According to DFT (LDA), GeSe (R-3m) ([1-100]–[11-20] shear strain: +3.6%) has a lowest zone-center optical phonon frequency (negative if imaginary) of 71.81 cm⁻¹.
At the DFT-PBEsol level, ordered Si0.4Ge0.6 (Imma) shows a lowest zone-center optical phonon frequency (negative if imaginary) of 65.27 cm⁻¹, an average lattice thermal conductivity at 300 K of 41.66 W m-1 K-1 and a mean κ_lat of the monoisotopic crystal at T = 300 K of 48.44 W m-1 K-1.
According to MACE-MPA-0 (machine-learned potential), Eu4Sb2O (I4/mmm) has a lowest zone-center optical phonon frequency (negative if imaginary) of 27.88 cm⁻¹.
According to rVV10, GaIn2TeSe2 (P3m1) (-0.8% strain applied along the [11-20] axis) has a lowest zone-center optical phonon frequency (negative if imaginary) of 14.04 cm⁻¹.
At the PET-OMAD-S+D3(BJ) (machine-learned potential) level, ZrSn2S2Se4 (C2/m) (at 2 GPa) shows a lowest zone-center optical phonon frequency (negative if imaginary) of 51.74 cm⁻¹.
At the PET-MAD-S 1.6 (machine-learned potential) level, ruthenium palladium arsenide (RuPdAs) (P4/nmm) shows a lowest zone-center optical phonon frequency (negative if imaginary) of 41.93 cm⁻¹.
At the PET-MAD-S 1.6 (machine-learned potential) level, ordered TiSi0.5Ge1.5 (P3m1) (remark: doubtful: it relaxed to a cell whose proportions differ from the given one's by over 8%) shows a lowest zone-center optical phonon frequency (negative if imaginary) of -54.52 cm⁻¹.
Experiment gives AgAlS2 (chalcopyrite, I-42d) at ambient pressure a refractive index of 2.3. According to DFT-r2SCAN, silver aluminum sulfide (AgAlS2) (P-4m2) (at 1.5 GPa) has a lowest zone-center optical phonon frequency (negative if imaginary) of 63.40 cm⁻¹, a direction-averaged optical dielectric constant of 5.300, a long-wavelength index of refraction (isotropic average) of 2.302 and an optical birefringence (extraordinary minus ordinary) of 0.140.
At the DFT-r2SCAN level, HgAu2SiS2Se2 (C2) (at the lattice parameters of Ag2HgSiS2Se2) shows a lowest zone-center optical phonon frequency (negative if imaginary) of 33.51 cm⁻¹.
At the DFT-r2SCAN level, B4AlN2As3 (R3m) shows a lowest zone-center optical phonon frequency (negative if imaginary) of -75.67 cm⁻¹.
At the DFT (LDA) level, molybdenum silicide (MoSi) (P4/nmm) shows a lowest zone-center optical phonon frequency (negative if imaginary) of 224.5 cm⁻¹.
According to DFT-HSE06, barium magnesium telluride (Ba4MgTe5) (R-3m) has a lowest zone-center optical phonon frequency (negative if imaginary) of 32.32 cm⁻¹.
According to DFT-HSE06, Ca2NH (P-3m1) has a lowest zone-center optical phonon frequency (negative if imaginary) of 144.3 cm⁻¹.
Measurements on ZrO2 (tetragonal, P42/nmc) find a refractive index of 2.05 (film, visible region, approximate). Measurements on unstrained ZrO2 (tetragonal, P42/nmc) find an electronic permittivity of 4.9 (orientation average). According to DFT-PBEsol, t-ZrO2 ([100]–[001] shear strain: +1.5%) has a lowest zone-center optical phonon frequency (negative if imaginary) of 115.9 cm⁻¹, a direction-averaged optical dielectric constant of 5.586 and a long-wavelength index of refraction (isotropic average) of 2.364.
At the DFT-HSE06 level, Ga3InP2As2 (R3m) ([0001]–[1-100] shear strain: +3.38%) shows a lowest zone-center optical phonon frequency (negative if imaginary) of 45.28 cm⁻¹.
At the DFT-r2SCAN level, wurtzite BP (+1.6% strain applied along the [11-20] axis) shows a lowest zone-center optical phonon frequency (negative if imaginary) of 223.2 cm⁻¹.
According to MACE-MPA-0+D3(BJ) (machine-learned potential), C2N2 (Pbca) (at 4 GPa) (remark: doubtful: it relaxed to a cell whose proportions differ from the given one's by over 8%) has a lowest zone-center optical phonon frequency (negative if imaginary) of 87.43 cm⁻¹.
According to PET-MAD-S 1.6 (machine-learned potential), Zn3PbSeTe3 (Pmm2) has a lowest zone-center optical phonon frequency (negative if imaginary) of 26.83 cm⁻¹.
At the DFT-HSE06 level, BaIrNiCu intermetallic (R3m) ((0001) plane strained biaxially by -0.8%) shows a lowest zone-center optical phonon frequency (negative if imaginary) of 47.87 cm⁻¹.
According to MACE-MPA-0 (machine-learned potential), La2FeZnO6 (R-3) has a lowest zone-center optical phonon frequency (negative if imaginary) of 26.56 cm⁻¹.
According to DFT-HSE06, indium nitride (In2N) (R-3m) has a lowest zone-center optical phonon frequency (negative if imaginary) of 35.33 cm⁻¹.
At the DFT-HSE06 level, CdI2-type PdTe2 (-2.25% strain applied along the [0001] axis) shows a lowest zone-center optical phonon frequency (negative if imaginary) of 54.93 cm⁻¹.
At the PET-OMat-S (machine-learned potential) level, HgTl2SiSe4 (I-42m) shows a lowest zone-center optical phonon frequency (negative if imaginary) of 13.04 cm⁻¹.
According to DFT-r2SCAN, beryllium zinc telluride (BeZn3Te4) (I-42m) ((001) plane strained biaxially by -2%) has a lowest zone-center optical phonon frequency (negative if imaginary) of 62.48 cm⁻¹, a direction-averaged optical dielectric constant of 7.620, a long-wavelength index of refraction (isotropic average) of 2.760 and an optical birefringence (extraordinary minus ordinary) of 0.033.
At the PET-OMat-S (machine-learned potential) level, PbAg2S2Te (Imm2) shows a lowest zone-center optical phonon frequency (negative if imaginary) of 29.98 cm⁻¹.
According to DFT-HSE06, Ga4In2NP4As (P1) has a lowest zone-center optical phonon frequency (negative if imaginary) of 70.16 cm⁻¹.
According to DFT-PBEsol, yttrium platinum telluride (Y2PtTe) (R-3m) has a lowest zone-center optical phonon frequency (negative if imaginary) of 92.89 cm⁻¹, a ρph(300 K) in the ab plane of 60.21 μΩ-cm, a c-axis electron-phonon resistivity at 300 K of 47.00 μΩ-cm, an electron-phonon coupling parameter of 0.488 and a conduction-electron mean free path at 300 K of 5.044 nm.
According to PET-OMat-S (machine-learned potential), rubidium chromium bromide (Rb2CrBr4) (I4/mmm) has a lowest zone-center optical phonon frequency (negative if imaginary) of 38.15 cm⁻¹.
At the DFT-PBEsol level, AlGa3N3As (Pm) ((001) plane strained biaxially by -1.2%) shows a lowest zone-center optical phonon frequency (negative if imaginary) of 56.26 cm⁻¹.
According to HSE06+D3(BJ), ordered W0.25Mo0.75S2 (P-6m2) has a lowest zone-center optical phonon frequency (negative if imaginary) of 26.36 cm⁻¹.
At the DFT-PBEsol level, WP2 (C2/m) shows a lowest zone-center optical phonon frequency (negative if imaginary) of 140.3 cm⁻¹.
At the MACE-MPA-0 (machine-learned potential) level, V4MoAl (P4/mmm) (at 6 GPa) shows a lowest zone-center optical phonon frequency (negative if imaginary) of 93.55 cm⁻¹.